reaction MoO2(acac)2* → MoO2(CH3C(O)CHC(CH2)O)(acac)* + H* on Mo(321) precovered with 5.4 CO per nm², 1.67 nm² cell, acac: acetylacetonate by rev-vdW-DF2 (remark: this method missed its lab check on clean surfaces' barriers; the surface itself rearranges; the layer rearranges into a higher form than its reference, and a lower one may exist; the clean surface was searched harder than the layer; it binds differently on the clean surface) -> TS energy shift, covered minus clean surface, gas-referenced 2.57 eV